DFT results

A V_O⁰ center in zinc orthosilicate phase II (O-rich limit) was studied in r2SCAN, where its formation energy equals 5.37 eV.

A V_O center in high-pressure clinoenstatite (magnesium metasilicate) (space group C2/c) (frac. coords [0.12, 0.27, 0.13], Wyckoff symbol 8f) was studied in r2SCAN with HSE06 band edges (remark: further charges may be stable), where its (+2/0) thermodynamic transition level above the valence band edge equals 2.91 eV and its (+2/0) thermodynamic transition level below the conduction band edge equals 3.73 eV.

The (01-12) surface plane of GaAlO3 (gallium aluminum oxide) (space group R32) (terminated by 2 O, with GaAl beneath) was studied in r2SCAN, where its γ_surf equals 1.71 J/m².

Within DD-RSH-CAM, a Cu_i center in MgCuP (magnesium copper phosphide) (space group Pnma) is found to have a (+1/0) thermodynamic transition level above the valence band edge of 0.50 eV and a (+1/0) thermodynamic transition level below the conduction band edge of 0.00 eV.

Within r2SCAN, SrFeTeO6 (0 0 1) (space group C2) (terminated by a half-occupied layer of Sr, with O beneath, from the bulk band edges) is found to have an ionization potential of 3.63 eV.

The (001) surface of La3Pt4Ga4 (space group Immm) (ending in La over 2 Ga) was studied in r2SCAN, where its work function Φ equals 2.89 eV.

The (1 0 1) surface plane of CuGaAl4Se8 (copper gallium aluminum selenide) (space group P-42m) (terminated by 2 Se, with 2 Al beneath) was studied in r2SCAN, where its energy of filled surface states above the top of the valence band equals 0.18 eV and its direction-averaged surface stress (tensile positive) equals 0.2 N/m.

A V_Mg center in Mg4HgS5 (magnesium mercury sulfide) (space group R3m) (Wyck. 3a, frac. coords. 0 0 0) was studied in r2SCAN with HSE06 band edges, where its N_unpaired (q = +2) equals 0.00, its N_unpaired (q = -1) equals 1 and its N_unpaired (q = -2) equals 0.00.

Within r2SCAN, SrCuSF (1 0 1) (space group P4/nmm) (Sr-terminated, with CuF beneath) is found to have a computed surface gap of 1.48 eV.

Within r2SCAN with HSE06 band edges, interstitial H in KCu4AsS4 (space group P21) is found to have a zero-phonon line for hole capture in charge state 0 of 1.22 eV, a reorganization energy for hole capture by the q = 0 defect of 0.38 eV, a ⟨ħω⟩ (h⁺ capture, initial q = 0) of 17 meV, a lower bound to the Huang-Rhys S factor for hole capture at a centre in charge state 0 of 22.7, a classical activation barrier to radiationless hole capture at a centre of charge 0 of 0.45 eV and an emission maximum assuming radiative hole capture by a center of charge 0 of 0.83 eV.

Within r2SCAN, the (1 1 1) surface plane of CaLa2TiO6 (calcium lanthanum titanium oxide) (space group P21/c) (O-terminated, with O and 2 O beneath, from the bulk band edges) is found to have a conduction band minimum below the vacuum level of 2.29 eV.

A Mg_In center in MgIn2SnAs4 (magnesium indium tin arsenide) (space group I-42m) was studied in HSE06, where its (0/-1) thermodynamic transition level above the valence band edge equals 0.03 eV and its (0/-1) thermodynamic transition level below the conduction band edge equals 0.89 eV.

N_O–S_O in wurtzite zinc monoxide (space group P63mc) was studied in HSE06 (remark: N_O–S_O can rearrange into a lower defect; the host may rearrange around N_O(+3)), where its E_b for N_O⁺³ + S_O⁰ ⇌ (N_O-S_O)⁺³ (positive = bound) equals 0.71 eV.

Si on Zr's site next to interstitial F in monoclinic ZrO2 (space group P21/c) was studied in HSE06 (remark: Si_Zr–F_i can rearrange into a lower defect; the host may rearrange around Si_Zr–F_i(+2); F_i(+1) can rearrange into a lower defect; F_i can rearrange into a lower defect), where its E_b for Fermi level at the host's own trapped hole's level (positive = bound) equals 0.41 eV.

Ga4SbAs3 (2 1 0) (space group P-43m) (terminated by a half-occupied layer of Ga, with Ga and 2 As beneath) was studied in r2SCAN+rVV10, where its work function Φ equals 4.23 eV.

Within HSE06, an I_i center in scandium(III) iodide (ScI3) (space group R-3) (remark: further charges may be stable) is found to have a (+1/-1) thermodynamic transition level above the valence band edge of 1.46 eV and a (+1/-1) thermodynamic transition level below the conduction band edge of 1.58 eV.

Mg on B's site next to a vacancy of N in h-BN (space group P63/mmc) was studied in PBE0, where its E_b for Mg_B⁰ + V_N⁺¹ ⇌ (Mg_B-V_N)⁺¹ (positive = bound) equals 3.71 eV, its E_b for Mg_B⁻¹ + V_N⁺¹ ⇌ (Mg_B-V_N)⁰ (positive = bound) equals 4.75 eV, its E_b for Mg_B⁻¹ + V_N⁰ ⇌ (Mg_B-V_N)⁻¹ (positive = bound) equals 3.77 eV and its E_b for Mg_B⁻¹ + V_N⁻¹ ⇌ (Mg_B-V_N)⁻² (positive = bound) equals 2.62 eV.

Hf_In–V_Ga in indium gallium zinc oxide (InGaZnO4) (space group P2/m) (modeled as an ordered alloy) was studied in HSE06 (remark: the host may rearrange around Hf_In–v_Ga(+1); Hf_In–v_Ga can rearrange into a lower defect), where its (+1/-1) thermodynamic transition level above the valence band edge equals 1.30 eV and its (+1/-1) thermodynamic transition level below the conduction band edge equals 1.69 eV.

Within r2SCAN+rVV10 with HSE06 band edges, interstitial H in Tl3BSe3 (space group P21/m) (in the growth that favours it most) is found to have a formation energy (charge +1, Fermi level at VBM) of 0.76 eV and a formation energy (charge -1, Fermi level at VBM) of 1.45 eV.

Cu vacancy in AgCuAl2O4 (space group P-6m2) (in the growth that favours it most) was studied in r2SCAN with HSE06 band edges, where its formation energy (charge 0, Fermi level at VBM) equals 1.61 eV and its formation energy (charge -1, Fermi level at VBM) equals 1.70 eV.

Within HSE06, Be on Al's site next to Ca on Al's site in wurtzite AlN (space group P63mc) (remark: the host may rearrange around Be_Al–Ca_Al(+2)) is found to have a total magnetisation (charge state +2) of 2 Bohr magnetons.

Within r2SCAN with HSE06 band edges, interstitial As in chalcopyrite MgSiAs2 (space group I-42d) (in the growth that favours it most) is found to have a formation energy (charge +3, Fermi level at VBM) of 1.76 eV, a formation energy (charge +2, Fermi level at VBM) of 1.60 eV, a formation energy (charge +1, Fermi level at VBM) of 1.81 eV, a formation energy (charge 0, Fermi level at VBM) of 2.58 eV, a formation energy (charge -1, Fermi level at VBM) of 3.56 eV and a formation energy (charge -2, Fermi level at VBM) of 6.05 eV.

A Li_Mg center in MgCdTe2 (magnesium cadmium telluride) (space group Pmc21) (growth conditions giving the lowest defect formation energy) was studied in r2SCAN+rVV10 with HSE06 band edges, where its defect formation energy E^f for a mid-gap Fermi level equals 0.18 eV.

The (1 0 -2) surface plane of Y4C7 (yttrium carbide) (space group P21/c) (C-terminated, with YC, C and Y beneath) was studied in r2SCAN, where its work function Φ equals 3.38 eV.